PtPdGeSi (Pmn21), neutral N interstitial, 32-atom cell by DFT (PBE) => density of states within about 0.4 eV of the Fermi energy 0.256 states/eV per atom
HfTiSe4 (P-3m1), Br substituting for Se (next to 3 Ti), 1 in 16 by DFT-LDA (remark: doubtful: the average over energy may be far from the value at the Fermi level itself, and can even change the other way) => density of states within about 0.4 eV of the Fermi energy 0.297 states/eV per atom
Ti$_2$ZrHf$_3$N$_6$ (P-1), substitutional vanadium on the titanium site, 1 in 4 by r2SCAN meta-GGA => density of states within about 0.4 eV of the Fermi energy 0.338 states/eV per atom, spin polarization near the Fermi level -6.41 %, maximum local spin moment 1.711 μB
NiNbSi (F-43m), $\mathrm{Fe_{Ni}}$ center, 1 in 8 by DFT (PBEsol) (remark: doubtful) => density of states within about 0.4 eV of the Fermi energy 0.690 states/eV per atom
ordered Hf$_{0.2}$Zr$_{0.8}$N (R-3m) by DFT (PBE) => density of states within about 0.4 eV of the Fermi energy 0.312 states/eV per atom
MoWPt4NiSi5 (Pm) by LAK => density of states within about 0.4 eV of the Fermi energy 0.392 states/eV per atom
B20 nickel monosilicide (P2$_1$3), $\mathrm{In_{Si}}$ center, 25% In by r2SCAN meta-GGA => density of states within about 0.4 eV of the Fermi energy 0.334 states/eV per atom
Na4Au2CSe (Amm2), Te substituting for Se, 1 in 4 by PW91 (remark: doubtful) => density of states within about 0.4 eV of the Fermi energy 0.053 states/eV per atom